{"compound": "wurtzite CdS (P63mc) with an Ga-for-Cd substitution level of 2.78%, 5.5×10²⁰ per cm³", "system": "dopants: neutral and periodic, lattice: undoped r2SCAN+rVV10, site symmetry: 3m", "method": "r2SCAN", "remark": "not checked against measurements", "average distance from Ga to its nearest neighbors [Å]": 2.329, "minimum nearest-neighbour distance of Ga [Å]": 2.328, "largest first-shell Ga–neighbor separation [Å]": 2.330, "deviation of the gallium position from the ideal site [Å]": 0.00, "average nearest-neighbor distance of the replaced atom in the undoped crystal [Å]": 2.534}